{"compound": "Ag_i in amorphous As2Se3", "system": "total charge 0, sample mean over the set of cells", "method": "DD-PBE0 on r2SCAN geometries", "remark": "not checked against measurements; a learned potential made the glass; charge or spin leaves the guest in some cells; the guest binds to a flaw of the glass in some cells", "barrier to migrate 10 Å from its lowest site [eV]": 0.62}
{"compound": "bare non-crystalline InGaZnO4", "system": "N atom (bonded to H and 2 C, and to Zn of the surface; donating an H bond to O) of intact adsorbed HNMe2, adsorbate coverage of 0.86 per nm²", "method": "HSE06 ΔSCF on r2SCAN+rVV10 geometries", "remark": "its lab check passed, but had no case like this; one small patch, and a learned potential made the glass", "core-level N 1s binding energy (from the vacuum level of the adsorbate-free surface, calibrated to one measured line) [eV]": 406.23}
{"compound": "InGaZnO4 (R3m) with Al on 11.1% of the Zn sites (1.4×10²¹ cm⁻³)", "system": "crystal with Ga and Zn in separate layers, periodic array of neutral dopants, at the undoped r2SCAN lattice, no spin-orbit coupling", "method": "HSE06 on r2SCAN geometries", "remark": "not checked against measurements", "dopant scattering potential for electrons (rms matrix element times cell volume, between states 0.73 Å⁻¹ apart and 1.51 eV from the band edge) [eV Å³]": 7}
{"compound": "4H-SiC", "space_group": "#186", "system": "carbon divacancy (V_C–V_C), 4H polytype, charge -1, spin 1/2, on the quasi-cubic site of C and the quasi-cubic site of C, about C1 symmetry, nucleus: Si with 3 C at 1.87 to 1.93 Å, 3.12 Å from the atom with the most spin", "method": "PBEsol on HSE06 geometries", "net spin on the atom (in its Voronoi cell) [electrons]": 0.096}
{"compound": "wurtzite GaN", "space_group": "P63mc", "system": "Ni on Ga's site, neutral, 3 unpaired electrons, 1e20 defects/cm³", "method": "PBEsol (partly with r2SCAN force constants) + T-matrix and Boltzmann transport", "remark": "the same calculation in r2SCAN missed its lab check; leaves out scattering by the defect's spin or reorientation", "mean phonon-defect scattering rate from the force-constant change alone (1 THz) [ns⁻¹]": 0.0068, "mean phonon-defect scattering rate from the force-constant change alone (1.5 THz) [ns⁻¹]": 0.038, "mean phonon-defect scattering rate from the force-constant change alone (2 THz) [ns⁻¹]": 0.13, "mean phonon-defect scattering rate from the force-constant change alone (3 THz) [ns⁻¹]": 0.90, "mean phonon-defect scattering rate from the force-constant change alone (4 THz) [ns⁻¹]": 7.0, "mean phonon-defect scattering rate from the force-constant change alone (6 THz) [ns⁻¹]": 22}
{"compound": "6-atom Pd nucleus on a W(110) substrate", "system": "no chemical reaction with the support", "method": "RPBE", "remark": "the same calculation in r2SCAN+rVV10 missed its lab check", "energy of the heaped or upright form less the flat-lying form [eV]": 1.84}
{"compound": "pair of neutral K and V atoms in vacuum", "system": "lowest electronic state found, positive when V carries the partial positive charge", "method": "scalar-relativistic r2SCAN", "dipole moment (0.2 Å apart) [D]": -2.60, "dipole moment (0.25 Å apart) [D]": -2.90, "dipole moment (0.3 Å apart) [D]": -3.20, "dipole moment (0.35 Å apart) [D]": -2.16, "dipole moment (0.4 Å apart) [D]": 0.75, "dipole moment (0.45 Å apart) [D]": 2.15}
{"compound": "amorphous indium gallium zinc oxide with an atomic ratio of In:Ga:Zn = 2:2:1", "system": "O atom (bonded to 1 In, 2 Ga and 1 Zn; 3.74 Å from the defect) at interstitial H (charge -1; as a hydroxyl; nearest metals Zn at 2.3 Å, Zn at 2.4 Å, Ga at 2.7 Å, Zn at 2.7 Å and Ga at 2.7 Å)", "method": "r2SCAN", "remark": "such values missed their lab check; a learned potential made the glass; the structure isn't a minimum in HSE06; metals trap two of the electrons, and in HSE06 such forms are almost never as stable as charge +1", "quadrupole coupling C_Q of ¹⁷O [MHz]": -3.37, "field-gradient asymmetry η": 0.54}
{"compound": "amorphous Si:H at 10 at.% H concentration (cell composition H12Si108)", "system": "one triplet O2 molecule", "method": "rev-vdW-DF2 on r2SCAN+rVV10 geometries", "remark": "not checked against measurements; a learned potential made the glass; the search can miss sites where the gas takes an electron or reacts; for the intact gas, which may also react with the glass; may be too low, as a cell with no path isn't counted; in some cells the gas reacts beyond the saddle, or another electronic state may be lower", "barrier to permeation (highest point of the easiest path through the glass, relative to the free gas, median from one cell) [eV]": 1.07, "barrier to diffusion (highest point of the easiest path through the glass, relative to the lowest site, median from one cell) [eV]": 1.16}
{"compound": "the gas-phase dissociative electron attachment e⁻ + La(SH)3 → La(SH)2 + SH⁻", "method": "CCSD(T)//ωB97X-D3(BJ)", "remark": "not checked against measurements", "thermochemical threshold energy at 0 K [eV]": 1.81}
{"compound": "the aqueous cleavage of the Si-O bond of Si(OH)-O at a corner of the prism Si6O9, on the edge between its two triangles, whose other corners bear H (a cluster model of SiO2) by HF2⁻", "system": "3 further explicit waters, etchant at 1 mol/L, associative path", "method": "LC-ωPBE-D3(BJ)/SMD//B3LYP-D4", "remark": "this method missed its lab check", "Gibbs energy barrier at 25 °C (largest rise from the reactants or any minimum reached first) [kJ/mol]": 65.0, "log10 of the Eyring rate per bond in s⁻¹ (25 °C, 1 mol/L of etchant)": 1.4}
{"compound": "CH3 adlayer on the Al/Ni-terminated NiAl(110) surface", "system": "surface cell area 0.94 nm²", "method": "r2SCAN+rVV10//rev-vdW-DF2", "remark": "not checked against measurements; lies above a mixture of thinner and denser layers in rev-vdW-DF2", "mean adsorption energy per adsorbate (negative if bound) (3.2 per nm²) [eV]": -1.66, "mean adsorption energy per adsorbate (negative if bound) (5.3 per nm²) [eV]": -1.67, "mean adsorption energy per adsorbate (negative if bound) (6.4 per nm²) [eV]": -1.67}